DFT results

Task: estimate the PBE+D3(BJ) result for a nanosheet of SnPtS4 in P2/m (layer count 3).
Answer: cleavage energy Ecl 0.44 J/m2